DFT results

1. Al(acac)Cl adsorbed on Al/Rh-terminated RhAl(110), acac: acetylacetonate: rev-vdW-DF2 minimum adsorbate–surface Al–Rh distance 2.48 angstrom, shortest aluminum-aluminum bond from adsorbate to surface 2.75 angstrom, minimum adsorbate–surface C–Rh distance 2.25 angstrom, minimum adsorbate–surface O–Al distance 1.87 angstrom, longest carbon-carbon bond length in the adsorbate 1.52 angstrom, longest Al–O bond in the adsorbed species 1.87 angstrom